DFT results

When the reaction cyclo[CCCH2CH2CHCHCH2CH2]* + O* → cyclo[CCCH2CH2CCHCH2CH2]* + OH* on Ir(100) is calculated with harmonic transition-state theory on optB88-vdW//rev-vdW-DF2 (remark: the same calculation in rev-vdW-DF2 missed its lab check on barriers), the log₁₀(k1/s⁻¹), forward step, per site with θ = 1 for each adsorbed reactant, T = 200 °C is 2.4, the log₁₀(k1/s⁻¹), forward step, per site with θ = 1 for each adsorbed reactant, T = 300 °C is 4.3, the log₁₀(k1/s⁻¹), forward step, per site with θ = 1 for each adsorbed reactant, T = 400 °C is 5.5 and the lg(k_rev/s⁻¹) at 300 °C, site-normalised, unit coverages is 0.5.
We ran harmonic transition-state theory on RPBE//rev-vdW-DF2 on N2O* → NO* + N* on Ru(0001) precovered with 5.9 CH3/nm² (cell cross-section 1.02 nm^2) and found that its 200 °C forward rate constant, log10(k/s⁻¹) is 9.0, its 300 °C forward rate constant, log10(k/s⁻¹) is 9.6, its 400 °C forward rate constant, log10(k/s⁻¹) is 10.0, its lg(k_rev/s⁻¹) at 300 °C, site-normalised, unit coverages is -7.4 and its log10 of the probability of reaction per impinging gas molecule at 300 °C, provided the layer does not block it is -4.9.
We ran harmonic transition-state theory on RPBE//rev-vdW-DF2 on the reaction Rh(hfac)(CO)2* + O* → Rh(CF3C(O)CC(CF3)O)(CO)2* + OH* on Rh(100) (hfac: hexafluoroacetylacetonate) (remark: the barrier may be too low, as DFT didn't follow the whole path) and found that its log₁₀(k1/s⁻¹), forward step, per site with θ = 1 for each adsorbed reactant, T = 200 °C is 0.6, its log₁₀(k1/s⁻¹), forward step, per site with θ = 1 for each adsorbed reactant, T = 300 °C is 2.7, its log₁₀(k1/s⁻¹), forward step, per site with θ = 1 for each adsorbed reactant, T = 400 °C is 4.2 and its lg(k_rev/s⁻¹) at 300 °C, site-normalised, unit coverages is 2.9.